First-principles data

beta-Si3N4 in P63/m, Sc on Si's site, charge -1, no free-carrier scattering, 1e20 defects/cm³ by PBEsol (partly with r2SCAN force constants) + T-matrix and Boltzmann transport (remark: the same calculation in r2SCAN missed its lab check on dopants that give free carriers; the defect's scattering is probably a little low; this method makes the pure crystal's conductivity far too high) → in-plane (⊥ c) lattice thermal conductivity at room temperature 52.8 W m⁻¹ K⁻¹, c-axis lattice thermal conductivity κL at room temperature 96.5 W m⁻¹ K⁻¹
second saddle point along the reaction path for Si–N bond rupture by H3PO4 in water-solvated Si(NH2)3-N(CH3)2 (cluster model for SiCN), 3 further explicit waters, etchant at 1 mol/L, associative path; at this point: Si-N breaks by B3LYP-D4/C-PCM → internuclear distance of the scissile Si–N bond to the leaving group 2.955 Å, magnitude of the unstable-mode frequency 54 cm⁻¹